Crystal; Symmetry; System; Method; Remark; Result
ordered InAs₀.₂₅P₀.₇₅; Amm2, orthorhombic; -; r2SCAN meta-GGA; -; "electron-phonon coupling λ with 0.1 electrons per atom in r2SCAN 0.64; logarithmic mean energy of the phonons that couple with 0.1 electrons per atom in r2SCAN 8.1 meV; superconducting temperature by anisotropic theory with 0.1 electrons per atom in r2SCAN 2.3 K; superconducting temperature with 0.1 electrons per atom in r2SCAN 2.2 K"
Ga1 In1 O5 Sn1; P2/m, monoclinic; -; AMSET without the carriers' screening of phonons (r²SCAN's bands fitted to HSE06's, with spin-orbit coupling); -; "share of polar phonons in the pure crystal's scattering of electrons at 900 K 98 %; ratio of the best axis's peak power factor with electrons at 900 K by AMSET to the worst axis's at that doping 1.4; peak power factor with electrons at 900 K by AMSET along the best axis 2.9 μW/(cm K²); conductivity with 10¹⁹ electrons per cm³ at 900 K by AMSET 26 S/cm; mobility with 10¹⁹ electrons per cm³ at 900 K by AMSET 16 cm²/(V s)"
Hg2 La1; P6/mmm, hexagonal; -; r2SCAN meta-GGA; -; "density 11.26 g/cm³; energy above competing phases -23 meV/atom; cohesive energy 2.20 eV/atom; states at Fermi level 0.70 per eV per atom"
scheelite-type calcium selenate; -; -; G0W0 from r²SCAN; -; calculated excess of the least direct gap over the band gap by G0W0, before the exciton 0.03 eV
Cu1 Ni1 S3 Sb1; P2₁2₁2₁, orthorhombic; -; HSE06 hybrid DFT; -; calculated band gap 1.3 eV
O6 Sb1 Ti1 Tl1; P312, trigonal; -; HSE06 hybrid DFT; -; volume 12 Å³ per atom
clinoenstatite-type magnesium metagermanate; -; -; Boltzmann equation in r²SCAN; -; "share of the lattice thermal conductivity that is tunnelling between modes at 600 K by the Boltzmann equation in r2SCAN 12.24 %; ratio of the best direction's lattice thermal conductivity to the worst's at 600 K by the Boltzmann equation in r2SCAN 1.80; lattice thermal conductivity in its worst direction at 600 K by the Boltzmann equation in r2SCAN 4.80 W/(m K); mean width of the phonons, as a share of their frequency, at 600 K by the Boltzmann equation in r2SCAN 2.75 %; mean lattice thermal conductivity in r2SCAN at 600 K 6.16 W/(m K)"
In2 Mg2 S1 Se4; P3̄m1, trigonal; -; DD-r²SCANH with spin-orbit coupling; -; excess of the least direct gap over the band gap by DD-r2SCANH 0.00 eV
N6 Sc1 Ti4; C2/m, monoclinic; -; r2SCAN meta-GGA; -; formation energy -1.8 eV per atom
InCr(BO3)2; R-3; -; r2SCAN meta-GGA; -; calculated band gap 3.2 eV
wurtzite-stannite Cu₂MgSiS₄; -; bands: hse06, direction: fastest, kelvin: 300, field: 100, length: 50, height: 0.4; ensemble Monte Carlo (on r²SCAN's valleys corrected by HSE06, with an input set by hand); with an input chosen by hand; "maximum drift velocity of electrons 1.47 10⁷ cm/s; field at which electrons reach 90% of their maximum velocity 45 kV/cm; field at the electrons' peak velocity 64 kV/cm; fall of the electrons' velocity between the field of its maximum and twice that field 29 %; drift velocity of electrons at 100 kV/cm 1.23 10⁷ cm/s; mean energy of electrons at 100 kV/cm 0.298 eV"
HfTi2N2; R-3m; double counting: following, bands: r2scan, kelvin: 600, wavelength: 633; r²SCAN+DMFT at 600 K with no U on the anions; -; "paramagnet's gap in DMFT's optics 0.0 eV; reflectance at 633 nm by DMFT 53 %; absorption coefficient at 633 nm by DMFT 60.6 per μm; weight of the conductivity under 0.5 eV by DMFT, as a share of the bands' 98 %; solar absorptance of a metal's flat surface by DMFT 43 %; daylight transmittance of a 10 nm film by DMFT 28.3 %"